We ran PBEsol, from the optical spectrum on NaMo2S4 (R-3m) (wavelength: 633, thickness: 10) and found that its Drude plasma energy ħω_p is 3.54 eV.